DFT results

RhPt6Zn [No. 123] by r2SCAN -> ΔHf -0.2 eV atom⁻¹